Calculated properties

TiP4 (C2/c) by MACE-MPA-0 (machine-learned potential) → E_form -0.51 eV per atom
BaCu2In (R-3m), (11-20) surface, 9.0 Å film by r²SCAN+SOC → surface energy σ 0.80 J m-2